Computed values

MACE-MPA-0 (machine-learned potential) gives NbCoPb (space group F-43m) a G_Hill of 68.88 GPa, a Hill Young's modulus EH of 182.3 GPa, a c11 of 291.0 GPa, a c12 of 112.0 GPa and a c44 of 57.76 GPa.
SevenNet-l3i5 (machine-learned potential) gives Al4In4P4Sb3As (space group Cm, monoclinic) a G_Hill of 25.45 GPa, a Hill Young's modulus EH of 65.94 GPa, a highest phonon frequency at q = 0 for the cell used in the calculation of 373.8 1/cm, a ΔE_mix vs. Pm InAlPAs and Pm InAlPSb of -2.549 meV atom⁻¹, a Poisson's ratio (Voigt–Reuss–Hill average) of 0.295 and a Vickers hardness (empirical model) of 3.843 GPa.
r²SCAN gives thorite (ThSiO4) a G_Hill of 60.45 GPa, a Hill Young's modulus EH of 162.8 GPa, a c11 of 315.7 GPa, a c12 of 48.66 GPa, a c13 of 126.3 GPa and a c33 of 402.2 GPa.
SevenNet-0 (machine-learned potential) gives NbTi4N5 (space group R-3m, rhombohedral) a G_Hill of 118.8 GPa, a Hill Young's modulus EH of 311.7 GPa, a c11 of 435.5 GPa, a c12 of 178.3 GPa, a c13 of 225.0 GPa and a c33 of 363.7 GPa.
PET-OMat-S (machine-learned potential) gives Al3YN4 (space group Cmmm, orthorhombic) a G_Hill of 134.3 GPa, a Hill Young's modulus EH of 329.8 GPa, a Poisson's ratio (Voigt–Reuss–Hill average) of 0.228, a vL (polycrystal) of 9.065 km s⁻¹, a shear sound speed (polycrystalline) of 5.379 km s⁻¹ and an elastic Debye temperature θD of 820.3 K.
PET-MAD-S 1.6+D3(BJ) (machine-learned potential) gives Al4P3As (space group I2_12_12_1, orthorhombic) a G_Hill of 45.83 GPa, a Hill Young's modulus EH of 115.1 GPa and a highest phonon frequency at q = 0 for the cell used in the calculation of 467.8 1/cm.
PET-OMat-S (machine-learned potential) gives Al8Zn2NiCu (space group P422, tetragonal) a G_Hill of 29.82 GPa, a Hill Young's modulus EH of 80.46 GPa, a highest phonon frequency at q = 0 for the cell used in the calculation of 310.3 1/cm and a ΔE_mix vs. I422 NiZnAl4 and I422 CuZnAl4 of -3.425 meV atom⁻¹.
PET-OMAD-S+D3(BJ) (machine-learned potential) predicts that Mo2W2S7Se (space group Pm, monoclinic) has a G_Hill of 52.44 GPa, a Hill Young's modulus EH of 129.0 GPa and a Poisson's ratio (Voigt–Reuss–Hill average) of 0.230.
PBEsol gives InGaSb2 (space group I-42d) (remark: doubtful) a G_Hill of 20.95 GPa, a Hill Young's modulus EH of 54.75 GPa, a c11 of 68.06 GPa, a c12 of 36.78 GPa, a c13 of 36.96 GPa and a c33 of 66.42 GPa.
Stillinger-Weber (force field) gives Cd4HgTeSe4 (space group Cm) a G_Hill of 25.54 GPa, a Hill Young's modulus EH of 65.55 GPa, a highest phonon frequency at q = 0 for the cell used in the calculation of 248.4 1/cm, a ΔE_mix vs. Imm2 Cd4HgTe5 and Imm2 Cd4HgSe5 of 14.72 meV atom⁻¹, a Poisson's ratio (Voigt–Reuss–Hill average) of 0.283 and a vL (polycrystal) of 3.669 km s⁻¹.
PET-MAD-S 1.6+D3(BJ) (machine-learned potential) gives MoSeTe (space group Pmn2_1, orthorhombic) a G_Hill of 16.84 GPa, a Hill Young's modulus EH of 43.34 GPa and a Poisson's ratio (Voigt–Reuss–Hill average) of 0.287.
PBEsol gives Sc4YN5 (space group C2/m, monoclinic) a G_Hill of 153.9 GPa and a Hill Young's modulus EH of 368.4 GPa.
PET-OMat-S+D3(BJ) (machine-learned potential) gives In2SeS (space group P-3m1, trigonal) a G_Hill of 16.43 GPa, a Hill Young's modulus EH of 42.03 GPa, a c11 of 71.39 GPa, a c12 of 28.17 GPa, a c13 of 15.87 GPa and a c33 of 39.60 GPa.
PET-OMat-S (machine-learned potential) gives Mn2ZnAl (space group P4/mmm) a G_Hill of 82.23 GPa, a Hill Young's modulus EH of 194.8 GPa, a c11 of 218.3 GPa, a c12 of 39.82 GPa, a c13 of 65.15 GPa and a c33 of 155.0 GPa.
SevenNet-l3i5 (machine-learned potential) predicts that WMoCaSrO8 (space group I-4, tetragonal) has a G_Hill of 27.40 GPa, a Hill Young's modulus EH of 72.17 GPa, a c11 of 112.8 GPa, a c12 of 50.87 GPa, a c13 of 42.52 GPa and a c33 of 96.31 GPa.
GFN1-xTB (tight binding) predicts that Ge2Sn3Si3 (space group R3m, rhombohedral) has a G_Hill of 23.45 GPa, a Hill Young's modulus EH of 62.64 GPa, a c11 of 94.47 GPa, a c12 of 49.20 GPa, a c13 of 42.40 GPa and a c33 of 114.6 GPa.
PET-MAD-S 1.6 (machine-learned potential) predicts that Sn2SiGe3 (space group Cmc21) has a G_Hill of 37.07 GPa, a Hill Young's modulus EH of 91.63 GPa, a highest phonon frequency at q = 0 for the cell used in the calculation of 377.9 1/cm, a ΔE_mix vs. P63mc SiGe and P63mc SnGe of 13.55 meV atom⁻¹, a Poisson's ratio (Voigt–Reuss–Hill average) of 0.236 and a Vickers hardness (empirical model) of 5.597 GPa.
PBEsol predicts that Al3InO6 (space group R3, rhombohedral) has a G_Hill of 116.0 GPa, a Hill Young's modulus EH of 294.6 GPa, a c11 of 406.4 GPa, a c12 of 160.4 GPa, a c13 of 111.2 GPa and a c33 of 355.3 GPa.
SevenNet-0 (machine-learned potential) predicts that MgGe2O5 (space group Pc) has a G_Hill of 41.24 GPa, a Hill Young's modulus EH of 105.2 GPa and a Poisson's ratio (Voigt–Reuss–Hill average) of 0.276.
PET-OMat-S (machine-learned potential) gives AlGaPSb (space group R3m, rhombohedral) a G_Hill of 30.99 GPa, a Hill Young's modulus EH of 78.50 GPa, a c11 of 97.92 GPa, a c12 of 33.13 GPa, a c13 of 31.30 GPa and a c33 of 118.3 GPa.
PBE+D3(BJ) gives Cu2WP2Cl2 (space group Fmm2) a G_Hill of 18.15 GPa, a Hill Young's modulus EH of 44.33 GPa and a Poisson's ratio (Voigt–Reuss–Hill average) of 0.221.
PET-MAD-S 1.6 (machine-learned potential) predicts that ZnCd3Te2Se2 (space group Fmm2) has a G_Hill of 17.13 GPa, a Hill Young's modulus EH of 45.54 GPa, a highest phonon frequency at q = 0 for the cell used in the calculation of 190.2 1/cm, a ΔE_mix vs. P-4m2 Cd2TeSe and P-4m2 Zn2TeSe of 3.150 meV atom⁻¹, a Poisson's ratio (Voigt–Reuss–Hill average) of 0.329 and a vL (polycrystal) of 3.464 km s⁻¹.
PBE+D3(BJ) gives CaCl2 (space group P-3m1, trigonal) a G_Hill of 9.33 GPa, a Hill Young's modulus EH of 23.66 GPa, a c11 of 48.75 GPa, a c12 of 12.67 GPa, a c13 of 8.36 GPa and a c33 of 17.22 GPa.
PET-MAD-S 1.6 (machine-learned potential) gives MoWC (space group P2_12_12, orthorhombic) a G_Hill of 112.2 GPa, a Hill Young's modulus EH of 298.6 GPa, a Poisson's ratio (Voigt–Reuss–Hill average) of 0.331, a vL (polycrystal) of 5.844 km s⁻¹, a shear sound speed (polycrystalline) of 2.940 km s⁻¹ and an elastic Debye temperature θD of 423.6 K.